First-principles data

We ran r²SCAN on tetragonal LaSnGe$_{2}$ (space group P4/mmm, tetragonal) and found that its bulk modulus B$_{0}$ is 67 GPa.

When cubic Pd$_{2}$Pt$_{6}$B (space group Fm-3m, cubic) is calculated with r²SCAN, the 4d-projected local density of states at the Fermi level per eV per palladium atom is 1.37, the 5d-projected local density of states at the Fermi level per eV per platinum atom is 1.27 and the 2p-projected local density of states at the Fermi level per eV per boron atom is 0.061.

We ran r²SCAN on tetragonal LaOTeS$_{2}$ (space group P4/nmm, tetragonal) and found that its 5s orbital population per Te atom (occupied states) is 1.9, its E$_{F}$-referenced center of mass of the occupied Te 5s partial DOS is -11.83 eV, its 5p orbital population per Te atom (occupied states) is 3.1, its E$_{F}$-referenced center of mass of the occupied Te 5p partial DOS is -3.98 eV, its 3p orbital population per S atom (occupied states) is 4.5 and its E$_{F}$-referenced center of mass of the occupied S 3p partial DOS is -3.09 eV.

When tetragonal Sr$_{2}$LaMg (space group P4mm, tetragonal) is calculated with r²SCAN, the main component V$_{zz}$ of the EFG tensor at La is 3.84 ×10²¹ V/m², the lanthanum electric field gradient (EFG) asymmetry parameter is 0.00, the magnitude of e²qQ/h at the La site is 19.1 MHz, the highest pure quadrupole resonance frequency of lanthanum is 4.10 MHz, the main component V$_{zz}$ of the EFG tensor at Mg is 0.33 ×10²¹ V/m² and the magnesium electric field gradient (EFG) asymmetry parameter is 0.00.

When rhombohedral Pt$_{3}$RhTe$_{8}$ (space group R-3m, rhombohedral) is calculated with r²SCAN+rVV10, the DOS(E$_{F}$) (with SOC) is 0.26 per eV per atom.

When hexagonal Na$_{2}$Cu$_{2}$TeSe (space group P-6m2, hexagonal) is calculated with r²SCAN, the heat of formation is -0.6 eV per atom.

We ran r²SCAN on tetragonal SrCu$_{4}$TiO(PO$_{4}$)$_{4}$ (space group P42$_{1}$2, tetragonal) and found that its electron density-of-states effective mass is 11 m0, its effective DOS N$_{c}$ (T = 300 K) is 8.6e+20 cm⁻³, its separation between the lowest conduction band and the next one of the same spin is 0.00 eV, its hole effective mass is 30 m0, its hole DOS effective mass is 19 m0 and its effective DOS N$_{v}$ (T = 300 K) is 2.1e+21 cm⁻³.

We ran r²SCAN on tetragonal Cu$_{4}$Ag$_{3}$ (space group I4/mmm, tetragonal) and found that its abs. cross section per particle volume (small sphere in water, 400–700 nm) is 30 μm²/μm³ and its abs. cross section per particle volume (small sphere in water, 700–1350 nm) is 0.97 μm²/μm³.

We ran r²SCAN+rVV10 on monoclinic Sb$_{2}$AsP (space group Pm, monoclinic) and found that its abs. cross section per particle volume (small sphere in water, 400–700 nm) is 7.8 μm²/μm³ and its abs. cross section per particle volume (small sphere in water, 700–1350 nm) is 2.5 μm²/μm³.

We ran HSE on Sr3NiScO6 (space group C2/c) and found that its calculated minimum direct band gap is 2.37 eV.

We ran r²SCAN on Ca5Ag2Sn (space group I4/mcm) and found that its d$_{NN}$(Ag–Ag) is 2.75 angstrom, its NN Ca–Ag separation is 3.18 angstrom and its NN Ca–Sn separation is 3.37 angstrom.

When La2Mg4PdPt (space group Amm2) is calculated with r²SCAN, the elastic constant C$_{44}$ is 23.1 GPa, the elastic constant C$_{55}$ is 32.7 GPa and the elastic constant C$_{66}$ is 47.3 GPa.

When tetragonal PtSn$_{5}$Se$_{4}$ (space group I4/mmm, tetragonal) is calculated with r²SCAN+rVV10, the Bader partial charge averaged over Pt sites is -1.02 e, the Bader partial charge averaged over Sn sites is 0.91 e and the Bader partial charge averaged over Se sites is -0.89 e.

When SrNb10SiO19 (space group P63) is calculated with r²SCAN, the NN Si–O separation is 1.62 angstrom, the NN Nb–O separation is 1.97 angstrom and the NN Sr–O separation is 2.74 angstrom.

We ran r²SCAN on hexagonal YbPt$_{2}$B (space group P6$_{2}$22, hexagonal) and found that its bare plasma frequency ω$_{pl}$ is 1.39 eV, its v$_{F}$,rms is 0.81 ×10⁵ m/s, its interconnect figure of merit ρλ is 29.5 ×10⁻¹⁶ Ω m², its min. plasma freq. is 1.34 eV, its largest principal plasma frequency is 1.50 eV and its product of resistivity and electron mean free path along the most favourable axis is 28.6 ×10⁻¹⁶ Ω m².

When BaF2 (space group P63/mmc) is calculated with r²SCAN + SOC, the spin splitting ΔE$_{VB}$ is 0.00 meV, the k-linear spin-splitting coefficient of the valence band is 0.00 eV Å, the spin splitting Δ$_{CB}$ is 0.00 meV and the conduction-band spin-splitting coefficient α is 0.00 eV Å.

We ran r²SCAN+rVV10 on Li2TlAlTe4 (space group I-4) and found that its Bader partial charge averaged over Li sites is 0.87 e, its Bader partial charge averaged over Tl sites is 0.48 e, its Bader partial charge averaged over Al sites is 2.02 e and its Bader partial charge averaged over Te sites is -1.06 e.

We ran HSE on rhombohedral YCu$_{3}$Te$_{3}$ (space group R-3, rhombohedral) and found that its calculated bandgap energy is 1.3 eV. As measured, YCu3Te3 (trigonal, P-3) has a band gap of 0.72 eV (thermal gap from conductivity).

When SrCoIrB2 (space group I-4m2) is calculated with r²SCAN, the resistivity × MFP, worst axis is 67.8 ×10⁻¹⁶ Ω m².

When monoclinic Sc$_{2}$Pd$_{2}$Al$_{3}$ (space group C2/m, monoclinic) is calculated with r²SCAN, the width of the hyperbolic frequency range is 0.00 eV and the interband ε$_{2}$ averaged over 800–2500 nm is 39.

When trigonal ZnRhTeO$_{6}$ (space group P-31c, trigonal) is calculated with r²SCAN, the average volume per atom is 11 Å³ per atom.

We ran r²SCAN+U on monoclinic CrTiO$_{4}$ (space group P2/c, monoclinic) and found that its magnetization M is 0.3 μB per atom.

When rhombohedral Mg$_{2}$Ti$_{2}$Ir$_{3}$ (space group R-3m, rhombohedral) is calculated with r²SCAN, the heat of formation is -0.7 eV per atom.

We ran r²SCAN on tetragonal HgZnGeS$_{4}$ (space group I-4, tetragonal) and found that its 4p orbital population per Ge atom (occupied states) is 2.2, its 3p orbital population per S atom (occupied states) is 4.8 and its occupied S 3p band center relative to the valence band maximum is -2.57 eV.